First-principles data

Task: estimate the HSE06 ΔSCF on r²SCAN geometries result for a N vacancy neighboring a substitutional Si impurity at the B site in h-BN (No. 194) (at the measured lattice, charge -2, atom: B with 2 N at 1.43 to 1.48 Å and 1 Si at 1.94 Å, 1.9 Å from the defect) (remark: such values missed their lab check, which had only other elements).
Answer: B 1s core-level shift relative to the perfect crystal -4.10 eV